Calculated properties

formula; functional; remark; energy difference between substitutional Ag and the most stable state of Ag there [eV]; energy of the Ag_Au–v_Au pair above the most favourable Ag configuration there [eV]; energy penalty for Ag as an interstitial or interstitialcy relative to its most stable state there [eV]
grain boundary diffusion of Ag along the Σ5 (310)[001] symmetric tilt grain boundary in fcc Au; r2SCAN; this method missed its lab check; 0.00; 0.13; 0.71